Calculated properties

Formula; Symmetry; Method; Net magnetic moment [μB per atom]
Ba3Si4B4O17; P-1; r2SCAN; 0.00
manganese(II) oxide; P42/mnm; r2SCAN; 0.00
La2SbAs; R-3m; r2SCAN+rVV10; 0.00
Ca2Fe2IrO8; C2; r2SCAN; 0.00